Relaxed structures from a DFT study of Ru substituting for Ni at the coincidence interface of NiAl(110) with O-terminated α-quartz SiO2(0001)

They can include metastable forms and reference structures, such as a clean host or a free molecule. Learned potentials proposed many of the starting structures, and made any amorphous part.

A periodic cell (Al92Ni91O96RuSi40), relaxed in r2SCAN with the first 54 atoms held:
320
Lattice="8.5906 0 0 0 20.2483 0 -0.2055 -1.1179 22.9978" pbc="T T T"
Al 0.323 1.729 0.011
Al 5.979 9.548 0.025
Al 0.394 13.598 -0.001
Ni 4.376 11.595 0.145
Ni 4.623 15.631 0.084
Ni 7.573 15.771 0.084
Al 6.074 5.73 0.183
Ni 1.766 19.882 0.2
Ni 4.412 19.917 0.238
Ni 7.407 20.069 0.189
Ni 7.306 3.6 0.286
Ni 2.131 4.267 0.263
Ni 1.568 7.398 0.301
Ni 7.726 11.599 0.334
Ni 4.506 3.777 0.377
Ni 7.671 7.635 0.387
Ni 3.167 9.546 0.438
Ni 1.755 11.624 0.533
O 2.204 10.683 20.132
Si 1.721 12.199 20.113
Si 6.151 -0.818 20.418
Si 1.805 7.101 20.401
Si 5.924 9.851 20.381
Si 6.051 14.707 20.443
Si 1.688 17.089 20.406
Si 5.831 4.633 20.533
Si 1.35 2.234 20.606
O 5.475 0.411 21.19
O 1.165 8.38 21.202
O 6.087 8.532 21.294
O 2.344 15.921 21.348
O 1.01 3.581 21.419
O 5.422 11.062 21.354
O 6.557 13.489 21.383
O 5.229 15.69 21.448
O 6.41 18.176 21.432
O 2.326 6.003 21.451
Al 2.36 9.73 21.535
O 0.728 17.831 21.503
O 6.87 3.853 21.569
O 1.46 12.817 21.64
O 1.416 0.973 21.668
O 4.889 5.296 21.715
Al -0.101 4.444 22.546
Al 3.287 5 22.596
Al 5.874 12.322 22.563
Al 5.809 16.915 22.613
Al 5.644 0.659 22.918
Al 0.334 8.46 22.94
Al 3.006 16.685 22.894
Al 0.069 16.781 22.876
Al 2.833 0.674 22.972
Al 2.891 12.56 22.989
Ni 1.487 14.754 22.977
Ni 4.697 13.734 1.824
Ni 4.662 17.79 1.837
Ni 7.372 17.82 1.763
Ni 7.423 13.737 1.915
Al 3.175 15.745 1.941
Ni 1.735 17.765 1.905
Ni 7.423 1.648 2.009
Al 0.364 3.652 2.033
Al 0.323 15.736 1.971
Al 6.061 15.762 1.981
Al 0.269 19.82 2.045
Ni 1.72 1.557 2.065
Ni 4.567 1.607 2.074
Ni 7.56 5.644 2.056
Ni 4.497 5.673 2.067
Al 6.012 7.648 2.089
Al 3.198 7.734 2.054
Ni 7.479 9.664 2.058
Al 6.044 11.711 2.066
Ni 1.755 13.707 2.096
Al 3.124 19.812 2.123
Al 6.001 19.863 2.06
Al 6.001 3.66 2.202
Ni 1.765 5.702 2.183
Ni 4.724 9.707 2.188
Al 3.267 11.686 2.248
Al 3.116 3.592 2.25
Al 0.366 7.696 2.269
Ni 1.684 9.719 2.309
Al 0.283 11.718 2.316
Al 0.264 17.765 3.917
Al 3.188 17.772 3.94
Al 6.03 13.746 4.045
Ni 1.75 15.748 3.955
Ni 7.452 15.741 4.019
Ni 4.623 15.77 3.983
Al 6.041 17.785 3.963
Al 0.28 1.591 4.093
Al 3.141 1.579 4.136
Al 6.034 1.594 4.11
Ni 7.493 3.617 4.109
Al 0.311 5.643 4.142
Al 6.037 5.636 4.107
Ni 4.608 7.65 4.082
Ni 7.439 7.657 4.122
Al 0.292 13.749 4.108
Al 3.219 13.746 4.069
Ni 1.685 19.808 4.074
Ni 4.602 19.803 4.063
Ni 7.457 19.811 4.06
Ni 1.681 3.611 4.177
Ni 4.592 3.61 4.168
Al 3.163 5.639 4.164
Ni 1.796 7.676 4.165
Al 0.282 9.698 4.218
Al 3.211 9.69 4.189
Al 6.064 9.687 4.165
Ni 1.772 11.712 4.24
Ni 4.66 11.709 4.214
Ni 7.418 11.742 4.208
Ni 1.719 17.798 5.88
Al 0.355 15.75 6.046
Al 3.139 15.767 6.031
Ni 4.577 17.799 6.001
Ni 7.49 17.762 5.987
Ni 4.606 1.608 6.141
Ni 7.487 5.639 6.145
Al 6.03 7.645 6.135
Ni 1.773 13.732 6.124
Ni 4.603 13.757 6.144
Al 6.034 15.761 6.055
Al 0.293 19.81 6.109
Al 3.137 19.824 6.078
Al 6.034 19.81 6.078
Ni 1.682 1.583 6.181
Ni 7.479 1.578 6.178
Al 0.299 3.619 6.21
Al 3.123 3.608 6.165
Al 6.067 3.598 6.175
Ni 4.612 5.601 6.152
Ni 1.708 5.655 6.176
Al 3.194 7.648 6.151
Al 0.304 7.671 6.16
Ni 1.753 9.692 6.202
Ni 4.616 9.668 6.208
Ni 7.461 9.713 6.2
Al 0.312 11.727 6.236
Al 3.196 11.714 6.218
Al 6.024 11.738 6.232
Ni 7.459 13.747 6.178
Ni 4.485 15.793 8.03
Ni 7.6 15.778 8.04
Al 0.365 17.782 7.956
Al 3.084 17.802 7.95
Al 6.03 17.765 7.97
Al 3.151 1.578 8.106
Ni 4.542 3.593 8.142
Al 3.157 5.625 8.137
Al 6.077 5.61 8.111
Ni 7.435 7.642 8.13
Ni 1.786 7.668 8.131
Ni 4.551 19.79 8.057
Ni 7.471 19.791 8.129
Al 6.042 1.526 8.155
Al 0.283 1.577 8.236
Al 0.285 5.673 8.232
Ni 4.598 7.64 8.156
Al 0.3 9.658 8.202
Al 3.182 9.663 8.191
Al 6.045 9.663 8.174
Al 3.208 13.733 8.189
Al 0.387 13.753 8.163
Ni 1.724 19.84 8.222
Ni 1.722 3.615 8.294
Ni 7.544 3.603 8.266
Ni 1.799 11.721 8.295
Ni 4.577 11.698 8.268
Ru 7.419 11.755 8.345
Al 5.959 13.846 8.255
Ni 1.79 15.718 8.293
Ni 6.072 15.866 9.842
Ni 4.538 17.769 9.767
Ni 7.481 17.838 9.793
Ni 4.562 1.58 9.998
Ni 1.788 5.623 10.025
Ni 4.656 5.682 9.966
Ni 4.66 9.621 10.036
Ni 7.523 13.878 9.979
Ni 1.699 17.828 9.956
Ni 1.829 1.584 10.056
Ni 7.382 1.645 10.144
Al 5.968 3.596 10.076
Ni 7.39 5.587 10.146
Ni 0.335 7.61 10.064
Ni 7.458 9.542 10.092
Ni 1.721 9.694 10.069
Ni 1.821 13.657 10.124
Al 6.065 7.643 10.233
Ni 5.927 19.73 10.173
Al 0.133 -0.384 10.344
Al 0.279 15.903 10.311
Al 3.298 -0.489 10.439
Al 3.125 7.652 10.424
Al 3.258 11.609 10.377
Al 0.318 11.743 10.387
Al 3.31 15.813 10.355
Al 3.248 3.651 10.501
Al 0.392 3.583 10.612
Al 6.068 11.649 10.623
O 4.589 12.344 11.631
O 3.174 14.54 11.659
Al 6.012 17.525 11.66
O 7.638 11.392 11.773
O 0.179 15.328 12.002
Al 5.546 0.9 12.083
Al 0.932 8.083 12.206
Al 1.371 18.368 12.179
O 0.318 -0.43 12.317
O 3.635 4.134 12.269
O 0.648 4.202 12.307
Al 5.265 5.392 12.287
O 7.073 5.606 12.296
O 2.759 7.969 12.297
O 7.121 1.451 12.636
O 2.914 19.211 12.554
Si 3.965 13.51 12.655
O 4.614 17.176 12.681
O 7.236 17.371 12.895
O 0.466 9.466 13.119
O 4.471 1.722 13.171
Si 8.354 5.205 13.178
O 4.978 6.848 13.158
Si 8.154 10.771 13.227
Si 8.213 16.172 13.229
Si 8.285 0.659 13.382
Si 4.028 18.431 13.441
Si 4.018 3.178 13.527
Si 3.824 7.84 13.543
O 5.152 14.279 13.471
O 0.624 6.624 13.695
O 2.98 12.72 13.712
O 1.001 17.22 13.669
O 5.245 19.511 13.736
O 0.804 1.693 13.93
O 5.3 4.192 13.948
O 0.418 11.989 13.88
O 4.427 9.277 13.989
O 6.814 10.425 14.036
O 7.579 15.174 14.345
O 7.8 4.602 14.596
O 7.655 -0.156 14.656
O 2.934 3.092 14.716
Si 1.794 12.188 14.714
O 2.986 7.201 14.773
Si 6.101 14.592 14.764
O 3.303 17.923 14.804
Si 5.705 9.665 14.905
Si 6.163 -0.582 15.099
Si 1.821 17.384 15.129
Si 1.733 2.102 15.181
Si 6.326 4.407 15.227
Si 1.454 6.951 15.16
O 2.064 10.772 15.475
O 6.248 13.191 15.548
O 6.289 8.319 15.601
O 1.724 15.914 15.701
O 2.223 0.703 15.823
O 0.939 8.321 15.847
O 5.456 15.696 15.767
O 1.562 13.304 15.859
O 6.144 18.264 15.86
O 5.467 0.564 15.985
O 5.85 5.709 16.034
O 5.269 10.723 16.034
O 6.231 3.089 16.123
O 1.403 5.661 16.112
O 1.148 18.491 16.073
O 0.974 2.983 16.31
Si 1.548 9.672 16.562
Si 6.058 7.17 16.71
Si 5.721 12.138 16.659
Si 1.584 14.662 16.708
Si 5.761 16.961 16.737
Si 1.707 -0.433 16.85
Si 5.677 1.823 16.962
Si 1.237 4.374 17.091
O 4.387 12.673 17.383
O 2.824 9.257 17.453
O 0.36 10.274 17.483
O 0.204 14.778 17.541
O 4.256 2.208 17.63
O 7.39 7.073 17.631
O 4.76 7.494 17.601
O 4.412 17.215 17.601
O 2.979 -0.817 17.749
O 0.461 0.121 17.689
O 6.917 11.944 17.707
O 2.88 14.766 17.66
O 7.058 16.723 17.674
O -0.117 4.642 17.945
O 2.577 4.226 18.022
O 6.758 1.437 18.075
Si 3.842 13.743 18.45
Si 3.865 8.543 18.45
Si 8.05 11.142 18.516
Si 8.145 15.892 18.527
Si 3.873 18.387 18.594
Si 3.601 3.176 18.744
Si 7.953 5.989 18.687
Si 8.041 0.76 18.761
O 0.805 16.752 19.088
O 4.819 9.604 19.2
O 0.371 12.284 19.235
O 5.114 14.418 19.159
O 5.208 19.067 19.155
O 0.654 6.566 19.429
O 0.185 1.958 19.543
O 4.847 3.887 19.506
O 3.055 7.687 19.565
O 7.333 10.211 19.629
O 2.93 13.097 19.587
O 6.744 5.651 19.698
O 7.591 -0.399 19.782
O 2.767 2.325 19.832
O 7.42 15.315 19.836
O 2.964 17.904 19.832

A periodic cell (Al92Ni91O96RuSi40), relaxed in r2SCAN with the first 54 atoms held:
320
Lattice="8.5906 0 0 0 20.2483 0 -0.2055 -1.1179 22.9978" pbc="T T T"
Al 0.323 1.729 0.011
Al 5.979 9.548 0.025
Al 0.394 13.598 -0.001
Ni 4.376 11.595 0.145
Ni 4.623 15.631 0.084
Ni 7.573 15.771 0.084
Al 6.074 5.73 0.183
Ni 1.766 19.882 0.2
Ni 4.412 19.917 0.238
Ni 7.407 20.069 0.189
Ni 7.306 3.6 0.286
Ni 2.131 4.267 0.263
Ni 1.568 7.398 0.301
Ni 7.726 11.599 0.334
Ni 4.506 3.777 0.377
Ni 7.671 7.635 0.387
Ni 3.167 9.546 0.438
Ni 1.755 11.624 0.533
O 2.204 10.683 20.132
Si 1.721 12.199 20.113
Si 6.151 -0.818 20.418
Si 1.805 7.101 20.401
Si 5.924 9.851 20.381
Si 6.051 14.707 20.443
Si 1.688 17.089 20.406
Si 5.831 4.633 20.533
Si 1.35 2.234 20.606
O 5.475 0.411 21.19
O 1.165 8.38 21.202
O 6.087 8.532 21.294
O 2.344 15.921 21.348
O 1.01 3.581 21.419
O 5.422 11.062 21.354
O 6.557 13.489 21.383
O 5.229 15.69 21.448
O 6.41 18.176 21.432
O 2.326 6.003 21.451
Al 2.36 9.73 21.535
O 0.728 17.831 21.503
O 6.87 3.853 21.569
O 1.46 12.817 21.64
O 1.416 0.973 21.668
O 4.889 5.296 21.715
Al -0.101 4.444 22.546
Al 3.287 5 22.596
Al 5.874 12.322 22.563
Al 5.809 16.915 22.613
Al 5.644 0.659 22.918
Al 0.334 8.46 22.94
Al 3.006 16.685 22.894
Al 0.069 16.781 22.876
Al 2.833 0.674 22.972
Al 2.891 12.56 22.989
Ni 1.487 14.754 22.977
Ni 4.699 13.743 1.828
Ni 4.663 17.802 1.829
Ni 7.376 17.824 1.764
Ni 7.429 13.746 1.924
Al 3.175 15.755 1.936
Ni 1.738 17.78 1.897
Ni 1.726 1.578 2.047
Ni 7.423 1.665 1.992
Al 0.367 3.674 2.023
Al 0.329 15.746 1.962
Al 6.061 15.77 1.967
Al 0.273 19.837 2.029
Al 6.002 19.879 2.043
Ni 4.564 1.624 2.055
Ni 4.497 5.688 2.067
Ni 7.559 5.67 2.067
Al 6.009 7.665 2.085
Al 3.199 7.751 2.06
Ni 7.482 9.676 2.057
Al 6.049 11.723 2.072
Ni 1.758 13.717 2.097
Al 3.123 19.828 2.11
Al 3.118 3.616 2.246
Al 6.002 3.684 2.196
Ni 1.767 5.72 2.181
Ni 4.72 9.726 2.192
Al 0.375 7.723 2.267
Ni 1.698 9.742 2.321
Al 0.285 11.735 2.324
Al 3.268 11.708 2.256
Ni 1.752 15.777 3.944
Al 0.275 17.792 3.902
Al 3.184 17.796 3.928
Al 6.045 17.814 3.937
Ni 4.625 15.8 3.962
Ni 7.462 15.778 3.985
Ni 4.604 19.828 4.028
Ni 7.463 19.844 4.023
Al 0.285 1.625 4.055
Al 3.146 1.613 4.106
Al 6.035 1.631 4.076
Ni 7.5 3.653 4.095
Al 0.322 5.679 4.143
Al 6.037 5.671 4.106
Ni 4.612 7.684 4.086
Ni 7.445 7.68 4.111
Al 0.299 13.778 4.118
Al 3.223 13.776 4.083
Al 6.036 13.777 4.051
Ni 1.687 19.827 4.05
Ni 1.687 3.64 4.167
Ni 4.591 3.648 4.157
Al 3.165 5.68 4.163
Ni 1.8 7.716 4.171
Al 0.289 9.737 4.223
Al 3.216 9.733 4.209
Al 6.069 9.722 4.166
Ni 4.668 11.748 4.226
Ni 7.425 11.778 4.232
Ni 1.776 11.761 4.258
Ni 1.714 17.84 5.896
Ni 7.496 17.803 5.946
Al 0.345 15.79 6.03
Al 3.158 15.806 6.003
Al 6.039 15.802 6.029
Ni 4.594 17.854 5.954
Al 3.154 19.877 6.028
Al 6.052 19.869 6.023
Ni 1.683 1.629 6.129
Ni 4.613 1.672 6.096
Ni 7.487 1.651 6.114
Al 6.072 3.673 6.149
Ni 7.495 5.704 6.144
Al 6.034 7.706 6.137
Al 0.276 19.86 6.059
Al 0.312 3.687 6.188
Al 3.123 3.671 6.151
Ni 1.72 5.73 6.181
Ni 4.609 5.665 6.154
Al 0.312 7.738 6.164
Al 3.202 7.722 6.16
Ni 4.639 9.741 6.233
Ni 7.465 9.748 6.186
Ni 1.748 9.77 6.227
Al 3.21 11.774 6.235
Ni 1.776 13.775 6.169
Ni 4.624 13.793 6.166
Ni 7.46 13.796 6.189
Al 0.301 11.781 6.262
Al 6.055 11.791 6.26
Al 6.053 17.833 7.894
Al 0.327 17.851 7.947
Al 3.12 17.871 7.898
Ni 4.606 -0.371 7.984
Ni 7.575 15.825 8.039
Ni 4.519 15.87 7.989
Ni 7.463 -0.369 8.101
Ni 1.711 -0.334 8.066
Al 6.052 1.625 8.07
Al 3.144 1.652 8.053
Ni 4.547 3.678 8.114
Al 6.09 5.697 8.109
Ni 1.792 7.757 8.136
Ni 7.441 7.758 8.134
Ni 1.775 15.789 8.107
Al 0.295 1.648 8.169
Ni 7.555 3.688 8.223
Al 3.158 5.707 8.15
Al 0.285 5.76 8.223
Ni 4.609 7.722 8.166
Al 0.293 9.768 8.216
Al 3.192 9.75 8.206
Al 6.072 9.773 8.188
Al 0.372 13.809 8.186
Al 3.226 13.819 8.225
Ni 1.722 3.701 8.281
Ni 1.804 11.809 8.29
Ni 4.631 11.775 8.288
Al 5.973 13.898 8.269
Ni 7.407 11.857 8.374
Ni 4.605 17.832 9.703
Ni 7.395 17.887 9.784
Ni 4.588 1.685 9.904
Ni 6.041 15.898 9.865
Ni 1.803 1.653 10.005
Ni 7.393 1.689 10.029
Al 5.993 3.667 10.044
Ni 1.757 5.7 10.032
Ni 4.673 5.755 9.963
Ni 4.672 9.709 10.041
Ni 7.508 13.888 10
Ru 1.743 17.903 9.994
Ni 7.412 5.654 10.147
Ni 0.322 7.686 10.057
Ni 7.449 9.672 10.112
Ni 1.726 9.769 10.07
Ni 1.815 13.756 10.148
Al 3.309 -0.376 10.152
Ni 5.93 -0.428 10.164
Al 6.09 7.72 10.232
Al 0.319 11.828 10.345
Al 0.271 15.966 10.312
Al 0.101 -0.352 10.396
Al 3.133 7.724 10.42
Al 3.245 11.685 10.365
Al 3.248 3.727 10.466
Al 0.383 3.622 10.607
Al 6.031 11.816 10.572
Al 3.339 16.326 11.133
O 4.533 12.424 11.638
O 7.627 11.296 11.69
Al 5.922 17.716 11.688
O 3.109 14.639 11.772
O -0.045 15.301 11.939
Al 5.59 1.099 11.953
Al 0.922 7.992 12.22
O 0.167 -0.4 12.341
O 3.631 4.125 12.253
O 0.634 4.164 12.323
Al 5.251 5.365 12.289
O 7.059 5.569 12.309
O 2.749 7.945 12.299
Al 1.305 18.449 12.304
O 4.327 17.185 12.52
Si 3.896 13.539 12.702
O 7.045 1.535 12.803
O 6.99 17.263 12.977
O 4.401 1.671 13.089
O 0.436 9.396 13.09
Si 8.332 5.157 13.194
O 4.964 6.814 13.167
Si 8.125 10.701 13.172
Si 8.065 16.119 13.224
O 2.612 19.148 13.212
Si 8.185 0.654 13.467
Si 3.989 3.132 13.499
Si 3.807 7.803 13.548
O 5.068 14.298 13.535
O 0.613 6.581 13.701
O 2.919 12.705 13.724
O 0.828 17.113 13.705
Si 3.845 18.26 13.662
O 0.378 11.926 13.829
O 5.281 4.13 13.939
O 5.141 19.197 13.915
O 0.75 1.627 14.023
O 4.402 9.24 13.997
O 6.779 10.377 13.983
O 7.53 15.069 14.341
O 7.778 4.567 14.613
O 7.565 -0.243 14.686
O 2.909 3.055 14.689
Si 1.73 12.136 14.7
O 2.968 7.158 14.773
Si 6.06 14.539 14.807
Si 5.701 9.61 14.889
O 3.289 17.369 14.909
Si 6.096 -0.684 15.184
Si 1.73 2.066 15.213
Si 6.297 4.358 15.225
Si 1.44 6.911 15.17
Si 1.69 17.239 15.152
O 2.028 10.722 15.448
O 6.293 8.257 15.565
O 6.189 13.12 15.552
O 5.471 15.648 15.829
O 1.37 15.856 15.843
O 2.275 0.71 15.887
O 0.928 8.281 15.854
O 1.466 13.225 15.861
O 5.397 0.533 15.974
O 5.813 5.662 16.031
O 5.287 10.645 16.046
O 1.17 18.51 15.975
O 6.213 3.047 16.128
O 1.391 5.628 16.126
O 6.152 18.247 16.082
O 0.981 2.958 16.34
Si 1.544 9.633 16.56
Si 6.053 7.125 16.692
Si 5.714 12.062 16.678
Si 1.753 -0.485 16.832
Si 1.514 14.549 16.762
Si 5.793 16.873 16.839
Si 5.677 1.769 16.959
Si 1.245 4.346 17.115
O 2.836 9.233 17.435
O 4.394 12.571 17.442
O 0.375 10.235 17.5
O 7.394 7.023 17.601
O 4.774 7.483 17.6
O 2.917 14.689 17.551
O 0.542 0.035 17.746
O 4.282 2.163 17.676
O 6.937 11.899 17.696
O 7.142 16.585 17.672
O 3.042 19.289 17.66
O 0.237 14.569 17.751
O 4.481 17.07 17.771
O 6.813 1.357 18.008
O 2.6 4.205 18.023
O -0.098 4.612 17.986
Si 3.874 8.531 18.445
Si 3.854 13.713 18.435
Si 8.06 11.107 18.524
Si 8.194 15.8 18.588
Si 3.901 18.327 18.621
Si 7.957 5.974 18.689
Si 8.082 0.716 18.753
Si 3.616 3.156 18.756
O 5.13 14.396 19.147
O 0.849 16.706 19.079
O 4.818 9.599 19.199
O 5.21 19.076 19.157
O 0.359 12.249 19.259
O 0.651 6.577 19.426
O 0.198 1.94 19.53
O 4.858 3.881 19.508
O 3.057 7.682 19.562
O 7.336 10.183 19.633
O 2.901 13.131 19.577
O 6.745 5.654 19.704
O 7.599 -0.408 19.798
O 2.777 2.324 19.852
O 7.432 15.347 19.92
O 2.954 17.94 19.865

A periodic cell (Al92Ni91O96RuSi40), relaxed in r2SCAN with the first 54 atoms held:
320
Lattice="8.5906 0 0 0 20.2483 0 -0.2055 -1.1179 22.9978" pbc="T T T"
Al 0.323 1.729 0.011
Al 5.979 9.548 0.025
Al 0.394 13.598 -0.001
Ni 4.376 11.595 0.145
Ni 4.623 15.631 0.084
Ni 7.573 15.771 0.084
Al 6.074 5.73 0.183
Ni 1.766 19.882 0.2
Ni 4.412 19.917 0.238
Ni 7.407 20.069 0.189
Ni 7.306 3.6 0.286
Ni 2.131 4.267 0.263
Ni 1.568 7.398 0.301
Ni 7.726 11.599 0.334
Ni 4.506 3.777 0.377
Ni 7.671 7.635 0.387
Ni 3.167 9.546 0.438
Ni 1.755 11.624 0.533
O 2.204 10.683 20.132
Si 1.721 12.199 20.113
Si 6.151 -0.818 20.418
Si 1.805 7.101 20.401
Si 5.924 9.851 20.381
Si 6.051 14.707 20.443
Si 1.688 17.089 20.406
Si 5.831 4.633 20.533
Si 1.35 2.234 20.606
O 5.475 0.411 21.19
O 1.165 8.38 21.202
O 6.087 8.532 21.294
O 2.344 15.921 21.348
O 1.01 3.581 21.419
O 5.422 11.062 21.354
O 6.557 13.489 21.383
O 5.229 15.69 21.448
O 6.41 18.176 21.432
O 2.326 6.003 21.451
Al 2.36 9.73 21.535
O 0.728 17.831 21.503
O 6.87 3.853 21.569
O 1.46 12.817 21.64
O 1.416 0.973 21.668
O 4.889 5.296 21.715
Al -0.101 4.444 22.546
Al 3.287 5 22.596
Al 5.874 12.322 22.563
Al 5.809 16.915 22.613
Al 5.644 0.659 22.918
Al 0.334 8.46 22.94
Al 3.006 16.685 22.894
Al 0.069 16.781 22.876
Al 2.833 0.674 22.972
Al 2.891 12.56 22.989
Ni 1.487 14.754 22.977
Ni 4.696 13.737 1.826
Ni 4.658 17.794 1.838
Ni 7.376 17.817 1.772
Ni 7.426 13.741 1.918
Al 3.174 15.751 1.94
Ni 1.735 17.772 1.903
Ni 7.425 1.654 2.001
Al 0.364 3.663 2.028
Al 0.327 15.74 1.968
Al 6.058 15.765 1.974
Al 0.274 19.824 2.042
Ni 1.723 1.572 2.051
Ni 4.561 1.612 2.063
Ni 4.495 5.678 2.065
Ni 7.556 5.66 2.065
Al 3.197 7.742 2.057
Al 6.007 7.655 2.084
Ni 7.48 9.669 2.058
Al 6.046 11.715 2.066
Ni 1.757 13.711 2.095
Al 3.118 19.816 2.121
Al 6.001 19.868 2.052
Al 3.117 3.602 2.248
Al 6.001 3.668 2.198
Ni 1.766 5.708 2.181
Ni 4.719 9.716 2.191
Al 0.373 7.711 2.266
Ni 1.694 9.732 2.317
Al 0.285 11.724 2.321
Al 3.267 11.696 2.253
Al 0.279 17.772 3.928
Al 6.031 13.759 4.04
Ni 1.751 15.753 3.952
Ni 4.615 15.785 3.978
Ni 7.459 15.763 3.999
Al 3.172 17.777 3.952
Al 6.038 17.798 3.95
Ni 4.597 19.809 4.046
Ni 7.459 19.818 4.045
Al 0.283 1.599 4.073
Al 3.138 1.589 4.12
Al 6.033 1.608 4.09
Ni 7.496 3.63 4.101
Al 6.034 5.648 4.104
Al 0.318 5.657 4.141
Ni 4.607 7.662 4.082
Ni 7.443 7.658 4.107
Al 0.292 13.759 4.111
Al 3.224 13.756 4.078
Ni 1.685 19.792 4.085
Ni 1.682 3.62 4.168
Ni 4.589 3.624 4.162
Al 3.162 5.657 4.163
Ni 1.798 7.694 4.168
Al 0.288 9.715 4.219
Al 3.211 9.71 4.204
Al 6.066 9.696 4.161
Ni 4.667 11.723 4.218
Ni 7.416 11.753 4.219
Ni 1.775 11.748 4.257
Al 0.331 15.755 6.043
Al 3.168 15.771 6.03
Al 6.029 15.779 6.031
Ni 1.716 17.783 5.965
Ni 4.582 17.832 5.981
Ni 7.481 17.785 5.967
Al 6.042 19.845 6.046
Ni 4.604 1.641 6.114
Ni 7.483 1.615 6.144
Ni 7.49 5.668 6.14
Al 6.03 7.669 6.131
Al 0.278 19.829 6.09
Al 3.139 19.849 6.061
Ni 1.675 1.607 6.153
Al 3.119 3.638 6.155
Al 6.067 3.636 6.158
Al 0.303 3.654 6.196
Ni 4.607 5.631 6.152
Ni 1.714 5.691 6.179
Al 0.31 7.7 6.158
Al 3.197 7.686 6.155
Ni 1.743 9.734 6.226
Ni 4.636 9.702 6.224
Ni 7.462 9.704 6.178
Al 0.291 11.738 6.247
Al 3.21 11.73 6.224
Ni 1.774 13.727 6.15
Ni 4.63 13.751 6.154
Ni 7.444 13.755 6.168
Al 6.052 11.745 6.25
Al 6.027 17.819 7.932
Ni 4.553 15.826 8.039
Ni 7.526 15.801 8.028
Al 0.315 17.844 8
Al 3.111 17.873 7.98
Ni 4.584 19.847 8.008
Ni 1.693 -0.358 8.147
Al 3.143 1.623 8.076
Al 6.04 1.589 8.107
Ni 4.54 3.645 8.124
Al 3.156 5.672 8.144
Al 6.083 5.659 8.106
Ni 1.787 7.712 8.132
Ni 7.438 7.707 8.128
Ni 7.459 19.849 8.119
Al 0.28 1.627 8.204
Ni 7.544 3.656 8.24
Al 0.281 5.721 8.223
Ni 4.607 7.68 8.156
Al 0.285 9.717 8.207
Al 3.191 9.701 8.197
Al 6.069 9.722 8.178
Al 0.338 13.737 8.165
Al 3.233 13.733 8.207
Ru 1.773 15.772 8.215
Ni 1.72 3.668 8.284
Ni 1.791 11.74 8.269
Ni 4.631 11.724 8.276
Al 5.972 13.837 8.258
Ni 7.398 11.796 8.367
Ni 4.596 17.806 9.77
Ni 7.382 17.889 9.809
Ni 4.573 1.657 9.948
Ni 6.074 15.862 9.901
Ni 1.809 1.641 10.026
Ni 1.765 5.676 10.027
Ni 4.666 5.729 9.962
Ni 4.669 9.665 10.031
Ni 7.49 13.842 9.986
Ni 1.687 17.938 9.998
Ni 7.371 1.68 10.079
Al 5.976 3.644 10.059
Ni 7.4 5.625 10.145
Ni 0.319 7.652 10.059
Ni 7.447 9.63 10.102
Ni 1.723 9.714 10.057
Ni 1.796 13.649 10.12
Al 3.282 -0.41 10.185
Ni 5.912 -0.443 10.169
Al 6.084 7.688 10.229
Al 0.309 11.764 10.336
Al 0.23 15.975 10.285
Al 0.1 -0.352 10.373
Al 3.14 7.691 10.423
Al 3.245 11.633 10.359
Al 3.276 15.877 10.381
Al 3.244 3.709 10.486
Al 0.381 3.613 10.61
Al 6.034 11.761 10.573
O 4.559 12.368 11.629
O 3.142 14.564 11.644
O 7.626 11.296 11.696
Al 5.972 17.614 11.724
O 0.125 15.361 11.95
Al 5.555 1.002 12.024
Al 0.932 8.015 12.215
O 0.234 -0.401 12.311
O 3.636 4.143 12.264
O 0.641 4.182 12.318
Al 5.259 5.381 12.29
O 7.067 5.585 12.302
O 2.758 7.947 12.297
Al 1.365 18.439 12.252
Si 3.926 13.532 12.649
O 4.489 17.223 12.586
O 7.074 1.5 12.734
O 7.153 17.336 12.965
O 2.74 19.206 12.98
O 4.417 1.703 13.13
O 0.455 9.417 13.092
Si 8.343 5.179 13.188
O 4.978 6.833 13.165
Si 8.14 10.719 13.178
Si 8.181 16.157 13.225
Si 8.237 0.664 13.424
Si 4 3.164 13.517
Si 3.819 7.819 13.547
O 5.104 14.297 13.476
Si 3.952 18.353 13.572
O 0.622 6.601 13.696
O 2.937 12.732 13.694
O 0.958 17.168 13.679
O 0.396 11.951 13.819
O 5.202 19.382 13.846
O 5.294 4.161 13.947
O 0.787 1.667 13.967
O 4.414 9.259 13.991
O 6.799 10.394 13.994
O 7.57 15.102 14.304
O 7.79 4.59 14.608
O 7.631 -0.189 14.679
O 2.918 3.092 14.707
Si 1.754 12.169 14.682
O 2.98 7.177 14.773
Si 6.086 14.574 14.755
Si 5.705 9.641 14.889
O 3.355 17.611 14.904
Si 1.789 17.313 15.142
Si 6.146 -0.62 15.151
Si 1.733 2.092 15.195
Si 6.312 4.39 15.231
Si 1.449 6.934 15.166
O 2.04 10.755 15.444
O 6.212 13.166 15.53
O 6.295 8.296 15.583
O 0.937 8.308 15.844
O 1.5 13.265 15.839
O 5.486 15.688 15.768
O 1.523 15.891 15.777
O 2.257 0.725 15.865
O 5.451 0.565 15.989
O 5.83 5.698 16.028
O 5.283 10.694 16.026
O 6.169 18.273 15.993
O 1.173 18.519 15.999
O 6.225 3.086 16.143
O 1.395 5.651 16.124
O 0.97 2.978 16.32
Si 1.55 9.662 16.551
Si 6.056 7.156 16.701
Si 5.724 12.11 16.654
Si 1.543 14.598 16.729
Si 1.737 -0.452 16.836
Si 5.786 16.92 16.779
Si 5.684 1.808 16.972
Si 1.237 4.362 17.103
O 2.835 9.256 17.434
O 4.4 12.618 17.413
O 0.373 10.259 17.488
O 7.391 7.053 17.618
O 4.766 7.496 17.599
O 2.904 14.716 17.589
O 0.504 0.075 17.718
O 4.27 2.19 17.658
O 6.939 11.93 17.681
O 0.221 14.652 17.658
O 7.106 16.64 17.668
O 4.458 17.132 17.688
O 3.015 19.358 17.702
O 2.582 4.215 18.025
O -0.112 4.63 17.966
O 6.789 1.408 18.056
Si 3.866 8.543 18.444
Si 3.85 13.725 18.438
Si 8.056 11.129 18.512
Si 8.172 15.836 18.558
Si 3.892 18.351 18.603
Si 7.953 5.984 18.689
Si 8.065 0.736 18.758
Si 3.606 3.169 18.752
O 0.829 16.723 19.084
O 4.814 9.603 19.204
O 0.363 12.267 19.25
O 5.12 14.407 19.154
O 5.21 19.07 19.157
O 0.649 6.571 19.432
O 0.196 1.949 19.535
O 4.85 3.889 19.507
O 3.049 7.687 19.556
O 7.328 10.202 19.621
O 2.915 13.114 19.579
O 6.743 5.655 19.703
O 7.597 -0.404 19.793
O 2.775 2.327 19.847
O 2.96 17.918 19.846
O 7.427 15.331 19.884
